Calculations on Ti2PtAl3 (space group Cmmm) with HSE yield an electronic density of states near the Fermi level (within about 0.2 eV) of 0.347 states/eV per atom.
With r2SCAN+rVV10, we obtain for the Se_Ga defect in wolframite-type GaTaO4 (on 1 of 4 sublattice sites) a total spin moment per cell of 1 Bohr magnetons.